DFT results

[HSE06 on r2SCAN geometries] InGaZnO4 (amorphous), O atom (bonded to 1 Ga and 2 Zn; 4.00 Å from the defect) at an O vacancy holding one H (charge -1; as H on metal; the missing O was bonded to 1 Ga and 2 Zn; nearest metals Ga at 1.7 Å, Zn at 1.9 Å, Zn at 2.1 Å, Ga at 3.2 Å and Ga at 3.6 Å) (remark: such values missed their lab check; a learned potential made the glass; it may ionize in a larger cell; metals trap two of the electrons, and in HSE06 such forms are almost never as stable as charge +1): electric quadrupole coupling constant C_Q of the O-17 nucleus = 5.52 MHz